Computed values

Q: What does DFT (r2SCAN) give for CaAlGa3O7 in P1, triclinic (+2% uniaxial strain along [010])?
A: The V/N is 13.3 Å³/atom.

Q: What does DFT-PBEsol give for CuNbO3 in C2/m, monoclinic?
A: The calculated Eg is 1.10 eV.
When it is measured, the band gap is 2.0 eV (monoclinic).

Task: estimate the DFT (r2SCAN) result for LiAgInCl3 in Imm2, orthorhombic.
Answer: calculated Eg 2.86 eV

Task: estimate the revTPSS result for Ta2Ti3Ir in R-3m, rhombohedral (remark: doubtful: it includes the strain energy of another functional's geometry).
Answer: formation energy from the elements -0.34 eV atom⁻¹